Calculated properties

Within r2SCAN meta-GGA, H hopping between interstitial positions in Ni2Si (space group #62) (remark: not checked against measurements; reaching this path from the most stable site may cost more) is found to have a migration energy Em within the (100) plane excluding ZPE of 0.48 eV and a ZPE-corrected diffusion barrier in the (100) plane of 0.50 eV.